Simulation summary

compound & space group & method & calculated band-gap energy [eV] \\
\hline
Zr4Bi3AsSe4 & Cm & r²SCAN & 0.00 \\
AuRbS & Cmcm & HSE06 & 2.82 \\